First-principles data

Task: estimate the PBE0-D3(BJ)//ωB97X-D3(BJ) result for gaseous SiMe(OMe)2 (name: dimethoxo(methyl)silicon) (remark: not checked against measurements).
Answer: vertical IP 7.44 eV, adiabatic ionization energy 6.01 eV, EA (vertical) 0.35 eV, AEA 1.01 eV and E(neutral) − E(anion) at the anion's equilibrium geometry 1.75 eV

Task: estimate the PBE0-D3(BJ)//ωB97X-D3(BJ) result for gaseous InMe3(OH2) (name: aquatrimethylindium) (remark: not checked against measurements).
Answer: vertical IP 8.43 eV, adiabatic ionization energy 7.39 eV, adiabatic electron affinity (AEA) with the anion as a loose complex of fragments 0.26 eV and vertical photodetachment energy of the anion (loosely associated fragments) 1.40 eV

Task: estimate the PBE0-D3(BJ)//ωB97X-D3(BJ) result for gaseous POF3 (name: phosphoryl fluoride) (remark: not checked against measurements).
Answer: vertical IP 13.24 eV, adiabatic ionization energy 12.32 eV, AEA 0.24 eV and E(neutral) − E(anion) at the anion's equilibrium geometry 3.29 eV

Q: What does PBE0-D3(BJ)//ωB97X-D3(BJ) give for gaseous CuCp(C2Me2) (name: (2-butyne)(cyclopentadienyl)copper) (remark: not checked against measurements)?
A: The vertical IP is 6.90 eV and the adiabatic ionization energy is 6.82 eV.

Task: estimate the r²SCAN-D4//ωB97X-D3(BJ) result for gaseous B(NH2)2 (name: diamidoboron) (remark: not checked against measurements).
Answer: vertical IP 7.91 eV, adiabatic ionization energy 5.95 eV, AEA -0.13 eV and E(neutral) − E(anion) at the anion's equilibrium geometry 0.05 eV

Task: estimate the r²SCAN-D4//ωB97X-D3(BJ) result for gaseous InCl2(NEtMe) (name: dichloro(ethylmethylamido)indium) (remark: not checked against measurements).
Answer: vertical IP 8.23 eV, EA (vertical) 0.44 eV, AEA 1.94 eV and E(neutral) − E(anion) at the anion's equilibrium geometry 2.58 eV

Q: What does ωB97M-V//ωB97X-D3(BJ) give for gaseous C4F10 (name: decafluorobutane) (remark: probably too low, as the hole spreads too widely)?
A: The vertical IP is 12.94 eV.

Q: What does ωB97M-V//ωB97X-D3(BJ) give for gaseous Si(vinyl)F (name: fluoro(vinyl)silicon) (remark: not checked against measurements)?
A: The vertical IP is 9.07 eV, the adiabatic ionization energy is 8.75 eV, the EA (vertical) is 0.36 eV, the AEA is 0.63 eV and the E(neutral) − E(anion) at the anion's equilibrium geometry is 0.75 eV.

Q: What does r²SCAN-D4//ωB97X-D3(BJ) give for gaseous (CF3)2CHOH (name: hexafluoroisopropanol) (remark: this method's mean absolute error is over its lab check's limit)?
A: The vertical IP is 11.55 eV.

Q: What does ωB97M-V//ωB97X-D3(BJ) give for gaseous AlMe2(OSiMe3) (name: dimethyl(trimethylsiloxo)aluminium) (remark: not checked against measurements)?
A: The vertical IP is 9.62 eV and the adiabatic ionization energy is 8.95 eV.

Q: What does ωB97M-V//ωB97X-D3(BJ) give for gaseous CoCp(OH2) (name: aqua(cyclopentadienyl)cobalt) (remark: not checked against measurements)?
A: The vertical IP is 5.99 eV, the adiabatic ionization energy is 5.86 eV, the EA (vertical) is 0.06 eV, the adiabatic electron affinity including structural rearrangement of the anion is 1.36 eV and the anion vertical detachment energy (after anion rearrangement) is 1.51 eV.

Task: estimate the PBE0-D3(BJ)//ωB97X-D3(BJ) result for gaseous ZrI2 (name: zirconium diiodide).
Answer: vertical IP 7.31 eV

Task: estimate the ωB97M-V//ωB97X-D3(BJ) result for gaseous SbFCl2 (name: dichlorofluoroantimony) (remark: not checked against measurements).
Answer: vertical IP 11.02 eV, adiabatic ionization energy 10.73 eV, EA (vertical) 0.34 eV, AEA 1.74 eV and E(neutral) − E(anion) at the anion's equilibrium geometry 3.60 eV

Task: estimate the PBE0-D3(BJ)//ωB97X-D3(BJ) result for gaseous CH2Ph (name: benzyl radical) (remark: not checked against measurements).
Answer: vertical IP 7.29 eV, EA (vertical) 0.71 eV and E(neutral) − E(anion) at the anion's equilibrium geometry 0.84 eV

Task: estimate the r²SCAN-D4//ωB97X-D3(BJ) result for gaseous WCl3Br2 (name: dibromotrichlorotungsten) (remark: not checked against measurements).
Answer: vertical IP 8.21 eV, adiabatic ionization energy 8.15 eV, EA (vertical) 2.87 eV, AEA 3.24 eV and E(neutral) − E(anion) at the anion's equilibrium geometry 3.32 eV

Task: estimate the B2GP-PLYP-D3(BJ)//ωB97X-D3(BJ) result for gaseous Ta(NMe2) (name: (dimethylamido)tantalum) (remark: not checked against measurements; spin-contaminated; not a one-electron transition, so may not be a spectrum's first strong band).
Answer: vertical IP 6.56 eV

Q: What does r²SCAN-D4//ωB97X-D3(BJ) give for gaseous BiMe (name: methylbismuth) (remark: not checked against measurements)?
A: The vertical IP is 7.63 eV, the EA (vertical) is 0.90 eV, the AEA is 0.99 eV and the E(neutral) − E(anion) at the anion's equilibrium geometry is 0.96 eV.

Task: estimate the CCSD(T)//ωB97X-D3(BJ) result for gaseous OsO2Cl2 (name: dichlorodioxoosmium) (remark: not checked against measurements).
Answer: vertical IP 9.93 eV, adiabatic ionization energy 9.72 eV, EA (vertical) 2.20 eV, AEA 2.77 eV and E(neutral) − E(anion) at the anion's equilibrium geometry 2.88 eV

Task: estimate the CCSD(T)//ωB97X-D3(BJ) result for gaseous Si(SiMe3)F2 (name: difluoro(trimethylsilyl)silicon) (remark: not checked against measurements).
Answer: vertical IP 7.75 eV, EA (vertical) 0.97 eV, AEA 1.60 eV and E(neutral) − E(anion) at the anion's equilibrium geometry 2.11 eV

Q: What does PBE0-D3(BJ)//ωB97X-D3(BJ) give for gaseous Rh(OAc)2 (name: bis(acetato)rhodium) (remark: not checked against measurements)?
A: The vertical IP is 8.64 eV, the EA (vertical) is 1.41 eV, the AEA is 1.51 eV and the E(neutral) − E(anion) at the anion's equilibrium geometry is 1.67 eV.

Q: What does r²SCAN-D4//ωB97X-D3(BJ) give for gaseous Bi(OMe)2 (name: dimethoxobismuth) (remark: not checked against measurements)?
A: The vertical IP is 7.55 eV, the adiabatic ionization energy is 7.10 eV, the EA (vertical) is 1.10 eV, the AEA is 1.42 eV and the E(neutral) − E(anion) at the anion's equilibrium geometry is 1.46 eV.

Task: estimate the CCSD(T)//ωB97X-D3(BJ) result for gaseous Ir(MeCp) (name: (methylcyclopentadienyl)iridium) (remark: not checked against measurements).
Answer: vertical IP 6.38 eV, adiabatic ionization energy 6.23 eV, EA (vertical) 1.09 eV, AEA 1.23 eV and E(neutral) − E(anion) at the anion's equilibrium geometry 1.34 eV

Q: What does B2GP-PLYP-D3(BJ)//ωB97X-D3(BJ) give for gaseous TiCl2Br2 (name: dibromodichlorotitanium)?
A: The vertical IP is 10.79 eV.

Q: What does ωB97M-V//ωB97X-D3(BJ) give for gaseous As2H4 (name: diarsane)?
A: The vertical IP is 9.00 eV and the adiabatic ionization energy is 8.74 eV.

Task: estimate the B2GP-PLYP-D3(BJ)//ωB97X-D3(BJ) result for gaseous W(iPr)Cl5 (name: pentachloro(isopropyl)tungsten) (remark: not checked against measurements).
Answer: vertical IP 9.49 eV, adiabatic ionisation potential (AIP) for forming the rearranged cation 7.28 eV, EA (vertical) 3.18 eV, AEA 3.49 eV and E(neutral) − E(anion) at the anion's equilibrium geometry 3.68 eV

Task: estimate the r²SCAN-D4//ωB97X-D3(BJ) result for gaseous Mo(NH2)3 (name: triamidomolybdenum) (remark: not checked against measurements).
Answer: vertical IP 7.98 eV, adiabatic ionization energy 6.50 eV, EA (vertical) 0.19 eV, AEA 0.25 eV and E(neutral) − E(anion) at the anion's equilibrium geometry 0.21 eV

Task: estimate the r²SCAN-D4//ωB97X-D3(BJ) result for gaseous BH2F (name: fluoroborane) (remark: this method's mean absolute error is over its lab check's limit).
Answer: vertical IP 12.24 eV

Task: estimate the ωB97M-V//ωB97X-D3(BJ) result for gaseous SnH2F2 (name: difluorodihydridotin) (remark: not checked against measurements).
Answer: vertical IP 12.57 eV, adiabatic ionization energy 11.75 eV, AEA 0.89 eV and E(neutral) − E(anion) at the anion's equilibrium geometry 2.78 eV

Q: What does ωB97M-V//ωB97X-D3(BJ) give for gaseous Zr(OiPr)2 (name: diisopropoxozirconium) (remark: not checked against measurements; a ground state's spin is unsure; spin-contaminated)?
A: The vertical IP is 5.77 eV, the adiabatic ionization energy is 5.59 eV, the EA (vertical) is 0.22 eV and the AEA is 0.65 eV.

Task: estimate the r²SCAN-D4//ωB97X-D3(BJ) result for gaseous Se(OH)(OiPr) (name: hydroxo(isopropoxo)selenium) (remark: not checked against measurements).
Answer: vertical IP 8.47 eV, AEA 0.96 eV and E(neutral) − E(anion) at the anion's equilibrium geometry 2.52 eV

Q: What does PBE0-D3(BJ)//ωB97X-D3(BJ) give for gaseous Co(CO)(NO)(NCMe) (name: (acetonitrile)(carbonyl)(nitrosyl)cobalt) (remark: not checked against measurements)?
A: The vertical IP is 6.59 eV and the adiabatic ionization energy is 6.38 eV.

Q: What does ωB97M-V//ωB97X-D3(BJ) give for gaseous PO(OH)2 (name: dihydroxooxophosphorus) (remark: not checked against measurements)?
A: The vertical IP is 9.45 eV, the adiabatic ionization energy is 8.01 eV, the EA (vertical) is 1.40 eV, the AEA is 2.46 eV and the E(neutral) − E(anion) at the anion's equilibrium geometry is 3.27 eV.